First-principles data

- Ba2EuTaO6 (#148): r2SCAN one-dimensional rms displacement of Ba atoms at 298 K 0.095 Å, one-dimensional rms displacement of Eu atoms at 298 K 0.067 Å, one-dimensional rms displacement of Ta atoms at 298 K 0.061 Å, one-dimensional rms displacement of O atoms at 298 K 0.115 Å
- La2CuTiS5 (#36): r2SCAN one-dimensional rms displacement of La atoms at 298 K 0.084 Å, one-dimensional rms displacement of Cu atoms at 298 K 0.106 Å, one-dimensional rms displacement of Ti atoms at 298 K 0.085 Å, one-dimensional rms displacement of S atoms at 298 K 0.085 Å
- YMnGeO5 (P-1): r2SCAN+U one-dimensional rms displacement of Y atoms at 298 K 0.074 Å, one-dimensional rms displacement of Mn atoms at 298 K 0.066 Å, one-dimensional rms displacement of Ge atoms at 298 K 0.064 Å, one-dimensional rms displacement of O atoms at 298 K 0.085 Å
- CsTmCoS3 (#63): r2SCAN+rVV10 one-dimensional rms displacement of Cs atoms at 298 K 0.140 Å, one-dimensional rms displacement of Tm atoms at 298 K 0.093 Å, one-dimensional rms displacement of Co atoms at 298 K 0.101 Å, one-dimensional rms displacement of S atoms at 298 K 0.099 Å
- GdCu4Ag (#216): r2SCAN one-dimensional rms displacement of Gd atoms at 298 K 0.078 Å, one-dimensional rms displacement of Cu atoms at 298 K 0.086 Å, one-dimensional rms displacement of Ag atoms at 298 K 0.094 Å
- Mg8B5N10I (#74): r2SCAN one-dimensional rms displacement of Mg atoms at 298 K 0.092 Å, one-dimensional rms displacement of B atoms at 298 K 0.090 Å, one-dimensional rms displacement of N atoms at 298 K 0.093 Å, one-dimensional rms displacement of I atoms at 298 K 0.144 Å
- huntite-type TmAl3(BO3)4: r2SCAN one-dimensional rms displacement of Tm atoms at 298 K 0.071 Å, one-dimensional rms displacement of Al atoms at 298 K 0.058 Å, one-dimensional rms displacement of B atoms at 298 K 0.063 Å, one-dimensional rms displacement of O atoms at 298 K 0.071 Å
- Sr2YCu2AlO7 (#46): r2SCAN one-dimensional rms displacement of Sr atoms at 298 K 0.087 Å, one-dimensional rms displacement of Y atoms at 298 K 0.069 Å, one-dimensional rms displacement of Cu atoms at 298 K 0.073 Å, one-dimensional rms displacement of Al atoms at 298 K 0.070 Å, one-dimensional rms displacement of O atoms at 298 K 0.090 Å
- ordered Mg0.5Zn0.5Se (#8): r2SCAN+rVV10 one-dimensional rms displacement of Mg atoms at 298 K 0.121 Å, one-dimensional rms displacement of Zn atoms at 298 K 0.120 Å, one-dimensional rms displacement of Se atoms at 298 K 0.108 Å
- YVO3 (#15): r2SCAN+U one-dimensional rms displacement of Y atoms at 298 K 0.071 Å, one-dimensional rms displacement of V atoms at 298 K 0.059 Å, one-dimensional rms displacement of O atoms at 298 K 0.079 Å
- BaPtGe3 (I4mm): r2SCAN one-dimensional rms displacement of Ba atoms at 298 K 0.085 Å, one-dimensional rms displacement of Pt atoms at 298 K 0.076 Å, one-dimensional rms displacement of Ge atoms at 298 K 0.087 Å
- ZnFeIrO6 (#163): r2SCAN+U one-dimensional rms displacement of Zn atoms at 298 K 0.092 Å, one-dimensional rms displacement of Fe atoms at 298 K 0.076 Å, one-dimensional rms displacement of Ir atoms at 298 K 0.068 Å, one-dimensional rms displacement of O atoms at 298 K 0.084 Å